Simulation summary

Crystal  Space group  System  Functional  Remark  Result
orthorhombic RhSi  Pnma  vacancy-mediated migration of Ir, starting from Ir on Si's site and a vacancy of Si, whose lowest pair has Ir moved to Rh's site, axes b < a < c  optB86b-vdW on r2SCAN geometries  not checked against measurements; activation energies built on it missed their lab check  diffusion barrier along [010] 0.82 eV; upper-bound activation energy for migration in three dimensions 1.69 eV; highest saddle-point energy for solute jumps, relative to the most stable solute–vacancy pair 0.82 eV
diffusion of the pair of substitutional W and a vacancy on Ti sites in bulk C54 TiSi2  -  -  RPBE  not checked against measurements  migration energy 5.18 eV
Mo2C  Pbcn  K migration by the vacancy mechanism, on Mo's site, paired with a vacancy of Mo, axes a < c < b  RPBE on r2SCAN geometries  not checked against measurements; activation energies built on it missed their lab check  diffusion barrier along [20-1] 4.44 eV; upper-bound activation energy for migration in three dimensions 4.57 eV; highest saddle-point energy for solute jumps, relative to the most stable solute–vacancy pair 3.65 eV
diffusion of the pair of substitutional Cl and a vacancy on Si sites along the (011) twin boundary in MnP-type NiSi  -  -  DFT-PBEsol  not checked against measurements  migration energy barrier in the [100] direction 1.45 eV; migration energy barrier in the [01-1] direction 1.43 eV; lowest-direction migration energy relative to bulk -0.03 eV; migration barrier in the easiest direction minus the bulk's, plus the segregation energy -0.43 eV
Ti2N  P42/mnm  Pd migration by the vacancy mechanism, on Ti's site, paired with a vacancy of Ti  PBEsol on r2SCAN geometries  not checked against measurements; activation energies built on it missed their lab check  migration barrier in all three dimensions 2.32 eV; highest saddle-point energy for solute jumps, relative to the most stable solute–vacancy pair 1.24 eV
HfSiO4  I41/amd  Cl migration by the vacancy mechanism, path: the lowest for long-range travel, on O's site, paired with a vacancy of O, charge +1  DD-r2SCAN  not checked against measurements  migration barrier 4.54 eV; pressure derivative of the migration barrier, dE_m/dP -0.4 Å^3; dE_m/dε for in-plane biaxial strain, (001) plane (ε > 0 in tension) -32 meV/%; lower limit over orientations of the slope of hopping barrier versus tensile strain, uniaxial loading along [100] -151 meV/%; max. dE_m/dε over orientations (uniaxial stress ∥ [100], tensile ε > 0) 121 meV/%
cubic NbC  Fm-3m  vacancy-mediated migration of Mg, on Nb's site, paired with a vacancy of Nb  RPBE on r2SCAN geometries  not checked against measurements; the ideal crystal is unstable in this method; activation energies built on it missed their lab check  migration barrier in all three dimensions 4.83 eV; highest saddle-point energy for solute jumps, relative to the most stable solute–vacancy pair 2.63 eV
grain-boundary diffusion of interstitial B along the Σ5 (310)[001] STGB of CsCl-type RhAl  -  -  RPBE  not checked against measurements  migration energy barrier in the [001] direction 0.87 eV; migration energy barrier in the [1-30] direction 2.96 eV; lowest-direction migration energy relative to bulk 0.28 eV; migration barrier in the easiest direction minus the bulk's, plus the segregation energy -3.72 eV
adatom of silicon on the Si-terminated (110) facet of ZrSi2 (C49)  -  top atoms shifted to the lowest form found in the cut's own cell  RPBE  the same calculation in r2SCAN missed its lab check on pure metals' adatoms; its lowest form is Si vacancy plus 2 × Si adatom; a lower path may exist; may not be converged with the cell's size; this form of the face wouldn't be stable in equilibrium  migration energy perpendicular to [001] 1.76 eV; migration energy perpendicular to [001] referenced to the lowest metastable state on the path 0.85 eV; saddle-point energy for hopping across [001], referenced to the unreconstructed defect 1.24 eV
diffusion of the pair of substitutional C and a vacancy on N sites in bulk WC-type TaN  -  -  RPBE  not checked against measurements  migration energy 3.98 eV
diffusion of the interstitial H along the coincidence interface of Si-terminated CoSi2(111) with Ti(0001)  -  matched at 7:12 surface cells, rotated by 10.9°, Ti strained by -2.2% and -2.2%  DFT-PBEsol  the same calculation in r2SCAN missed its lab check; an idealized interface; the defect probably lies lower away from the interface; not relaxed in its magnetic state; the interface was relaxed in a higher electronic state  migration energy barrier in the [-101] direction 0.85 eV; migration energy barrier in the [1-21] direction 0.85 eV; lowest-direction migration energy relative to bulk 0.54 eV; migration barrier in the easiest direction minus the bulk's, plus the segregation energy -0.84 eV
zinc-blende ZnS  F-43m  Cd migration by the vacancy mechanism, path: the lowest for long-range travel, on Zn's site, paired with a vacancy of Zn, charge -2  DFT-PBEsol  not checked against measurements  migration barrier 1.33 eV
diffusion of the interstitial N along the (211) twin boundary in C11b MoSi2  -  -  DFT-PBEsol  not checked against measurements  migration energy barrier in the [1-20] direction 0.90 eV; migration energy barrier in the [21-5] direction 0.90 eV; lowest-direction migration energy relative to bulk -0.04 eV; migration barrier in the easiest direction minus the bulk's, plus the segregation energy -1.96 eV
hexagonal TiB2  P6/mmm  vacancy-mediated migration of Pt, on Ti's site, paired with a vacancy of Ti  RPBE on r2SCAN geometries  not checked against measurements; activation energies built on it missed their lab check  migration barrier within the (001) plane 5.06 eV; upper-bound activation energy for migration in three dimensions 8.50 eV; highest saddle-point energy for solute jumps, relative to the most stable solute–vacancy pair 2.12 eV
diffusion of the interstitial C along the Σ9 (221)[1-10] symmetric tilt grain boundary in CsCl-type RuAl  -  -  RPBE  not checked against measurements  migration energy barrier in the [1-10] direction 1.18 eV; migration energy barrier in the [11-4] direction 1.94 eV; lowest-direction migration energy relative to bulk -0.37 eV; migration barrier in the easiest direction minus the bulk's, plus the segregation energy -1.24 eV
ZnTe  -  O hopping between interstitial positions, path: the lowest for long-range travel, charge 0  DFT-HSE06  not checked against measurements  migration barrier 1.01 eV; pressure derivative of the migration barrier, dE_m/dP -1.5 Å^3; minimum ∂Em/∂ε_biax over orientations, (001) plane, tensile strain positive -14 meV/%; dE_m/dε for in-plane biaxial strain, (001) plane (ε > 0 in tension, max. over orientations) 41 meV/%; lower limit over orientations of the slope of hopping barrier versus tensile strain, uniaxial loading along [110] -7 meV/%; max. dE_m/dε over orientations (uniaxial stress ∥ [110], tensile ε > 0) 22 meV/%
diffusion of the pair of substitutional S and a vacancy on Sc sites along the Σ5 (210)[001] symmetric tilt grain boundary in L12 Al3Sc  -  -  DFT-PBEsol  not checked against measurements; a path might leave an antisite behind; may depend on the cell's width; a lower path may exist  migration energy barrier in the [001] direction 1.63 eV; lowest-direction migration energy relative to bulk -1.26 eV; migration barrier in the easiest direction minus the bulk's, plus the segregation energy -2.57 eV
Ir  Fm-3m  Rh migration by the vacancy mechanism, on Ir's site, paired with a vacancy of Ir  DFT-r2SCAN  not checked against measurements  migration barrier in all three dimensions 2.65 eV; highest saddle-point energy for solute jumps, relative to the most stable solute–vacancy pair 2.29 eV; vacancy–solute binding energy, positive for attraction 0.01 eV
NbN  P-6m2  Rh migration by the vacancy mechanism, on Nb's site, paired with a vacancy of Nb  optB86b-vdW on r2SCAN geometries  not checked against measurements; activation energies built on it missed their lab check  migration barrier within the (001) plane 2.99 eV; upper-bound activation energy for migration in three dimensions 3.65 eV; highest saddle-point energy for solute jumps, relative to the most stable solute–vacancy pair 2.75 eV
cubic AlNi  Pm-3m  vacancy-mediated migration of Be, on Ni's site, paired with a vacancy of Ni  RPBE on r2SCAN geometries  not checked against measurements; an upper bound; activation energies built on it missed their lab check  migration barrier in all three dimensions 2.18 eV; highest saddle-point energy for solute jumps, relative to the most stable solute–vacancy pair 1.13 eV
hexagonal Pd2Si  P-62m  Fe hopping between interstitial positions  DFT-r2SCAN  not checked against measurements; the whole cell distorts, so it may depend on the cell's size  migration barrier in all three dimensions 2.08 eV; formation energy of the highest transition state for Fe migration, referenced to bulk Fe 2.81 eV
hexagonal AlTi2N  P6_3/mmc  vacancy-mediated migration of Sc, on Al's site, paired with a vacancy of Al  optB86b-vdW on r2SCAN geometries  not checked against measurements; an upper bound; activation energies built on it missed their lab check  migration barrier within the (001) plane 0.76 eV; highest saddle-point energy for solute jumps, relative to the most stable solute–vacancy pair 0.38 eV
hexagonal TaSi2  P6_222  vacancy-mediated migration of Y, on Ta's site, paired with a vacancy of Ta  optB86b-vdW on r2SCAN geometries  not checked against measurements; an upper bound; activation energies built on it missed their lab check  diffusion barrier along [001] 5.59 eV; upper-bound activation energy for migration in three dimensions 5.60 eV; highest saddle-point energy for solute jumps, relative to the most stable solute–vacancy pair 4.96 eV
cubic Mo3Si  Pm-3n  Cd hopping between interstitial positions  optB86b-vdW on r2SCAN geometries  not checked against measurements; a lower path may be missing  migration barrier in all three dimensions 1.99 eV; formation energy of the highest transition state for Cd migration, referenced to bulk Cd 9.87 eV
cubic CoSi2  Fm-3m  vacancy-mediated migration of Cd, on Si's site, paired with a vacancy of Si  PBEsol on r2SCAN geometries  not checked against measurements; a structure wasn't relaxed in its final electronic state; activation energies built on it missed their lab check  migration barrier in all three dimensions 1.62 eV; highest saddle-point energy for solute jumps, relative to the most stable solute–vacancy pair 1.61 eV
hexagonal HfB2  P6/mmm  vacancy-mediated migration of Be, on Hf's site, paired with a vacancy of Hf  DFT-r2SCAN  not checked against measurements; activation energies built on it missed their lab check  migration barrier within the (001) plane 4.93 eV; highest saddle-point energy for solute jumps, relative to the most stable solute–vacancy pair 4.93 eV
hexagonal ZrB2  P6/mmm  vacancy-mediated migration of Sb, on Zr's site, paired with a vacancy of Zr  optB86b-vdW on r2SCAN geometries  not checked against measurements; an upper bound; activation energies built on it missed their lab check  migration barrier within the (001) plane 4.92 eV; upper-bound activation energy for migration in three dimensions 8.49 eV; highest saddle-point energy for solute jumps, relative to the most stable solute–vacancy pair 0.84 eV
cubic Au  Fm-3m  vacancy-mediated migration of Sc, on Au's site, paired with a vacancy of Au  RPBE on r2SCAN geometries  not checked against measurements  migration barrier in all three dimensions 0.88 eV; highest saddle-point energy for solute jumps, relative to the most stable solute–vacancy pair 0.88 eV; vacancy–solute binding energy, positive for attraction 0.03 eV
cubic Ni3Si  Pm-3m  vacancy-mediated migration of In, starting from In on Ni's site and a vacancy of Ni, whose lowest pair has In moved to Si's site  DFT-r2SCAN  not checked against measurements; an upper bound; activation energies built on it missed their lab check  migration barrier in all three dimensions 1.41 eV; highest saddle-point energy for solute jumps, relative to the most stable solute–vacancy pair 0.53 eV
hexagonal VN  P-6m2  Mn hopping between interstitial positions  RPBE on r2SCAN geometries  not checked against measurements; a lower path may be missing  diffusion barrier along [001] 1.74 eV; upper-bound activation energy for migration in three dimensions 2.08 eV; formation energy of the highest transition state for Mn migration, referenced to bulk Mn 9.17 eV
hexagonal AlTi2C  P6_3/mmc  Ni hopping between interstitial positions  RPBE on r2SCAN geometries  not checked against measurements  migration barrier within the (001) plane 0.63 eV; upper-bound activation energy for migration in three dimensions 5.64 eV; formation energy of the highest transition state for Ni migration, referenced to bulk Ni 0.63 eV
Ta2C  P-3m1  Sn migration by the vacancy mechanism, on Ta's site, paired with a vacancy of Ta  PBEsol on r2SCAN geometries  not checked against measurements; activation energies built on it missed their lab check  migration barrier within the (001) plane 4.29 eV; upper-bound activation energy for migration in three dimensions 6.27 eV; highest saddle-point energy for solute jumps, relative to the most stable solute–vacancy pair 4.29 eV